HfSeTe, Te-site I in a sheet, doped with 8.33% iodine
functional: DFT (PBE)
remark: doubtful
E_vac − EF: 4.5 eV

Pt3TeSSe4 in Cm
functional: r²SCAN+D3(BJ)
length of lattice vector a: 12.35 Å
lattice parameter b: 3.751 Å
unit-cell edge length c: 8.407 Å

GaInAs2 in P3m1, neutral In vacancy (site 1 of 3), relative to the pure elements, supercell of 48 atoms
functional: revPBE+D3(BJ)
remark: doubtful: it includes the strain energy of another functional's geometry
energy of formation: 2.8 eV

ZnSe, (110) film, about 12 Å thick, with Te for the outermost Se
functional: hybrid DFT (HSE06)
E_vac − E_VBM: 5.7 eV

BAlP2 (11-20) surface in R3m, film 7.0 angstroms in thickness
functional: revTPSS
E_vac − E_VBM: 5.4 eV

Hf2ZrSe4Te2 in C2/m
functional: r²SCAN+D3(BJ)
length of lattice vector a: 14.67 Å
lattice parameter b: 3.838 Å
unit-cell edge length c: 9.149 Å
calculated density: 6.857 g cm⁻³
average nearest-neighbor distance: 2.711 Å
lattice angle β of the conventional cell: 106.6 °

GaTe, neutral Te-on-Ga antisite in a sheet, 36-atom cell
functional: DFT (PBE)
out-of-plane distance between the outermost atoms: 5.339 Å
average outward relaxation of the first-neighbor shell around the defect: 0.357 Å
largest displacement of a host atom: 0.390 Å

SnCuAg (001) surface in I4/mmm, film 6.4 angstroms in thickness
functional: DFT (PBEsol)
remark: doubtful: the k-mesh, or the interpolation on it, may be too coarse
electronic DOS in a window of about ±0.2 eV centered on the Fermi energy: 0.226 states/eV per atom